Simulation summary

[PBEsol+U] tetragonal BaSrMnO4 [I4mm, #107]: computed band gap = 0.7 eV
[TM] W2Co3Ag3 [Amm2]: computed band gap = 0.0 eV